compound; symmetry; case; theory; remark; result
scheelite lithium yttrium tetrafluoride; -; -; rVV10; -; heat of formation -3.93 eV atom⁻¹
Lu₃BiS₆; Ia3̄; -; r²SCAN; -; "density 6.17 g/cm³; E_coh per atom 5.12 eV atom⁻¹"
Ta₂C (ditantalum carbide); P3̄m1; (101̄0) slab; PBEsol; -; γ_surf 3.14 J/m2
Ni₅AlSi; P4/mmm; -; r²SCAN; -; volume per atom 11.5 Å³/atom
SnO(SO₄); P4₁22; -; HSE06; -; computed energy gap 4.02 eV
SnGe₂Si(114) surface; I4̄2d; -; r²SCAN; may be polar; γ_surf 1.05 J/m2
Y3Pt2Ge3; Cmcm; -; r²SCAN; -; "G 63 GPa; modulus of elasticity in tension 158 GPa"
CsKSe₂; Pmmn; -; HSE06; -; computed energy gap 2.13 eV
Ba₂Os₂Cu₄As₃P₂; I4/mmm; -; r²SCAN; -; "G 37 GPa; modulus of elasticity in tension 96 GPa"
NbAsO₄; P2₁/c; -; HSE06; -; computed minimum vertical gap between the valence and conduction bands 4.14 eV
Rb₄CrSe₄; P4₂/nmc; -; r²SCAN+rVV10; the magnetic order is undecided; net spin moment 0.22 μB/atom
K₃Mn₂H₂F₅; Immm; -; r²SCAN+rVV10; -; heat of formation -2.24 eV atom⁻¹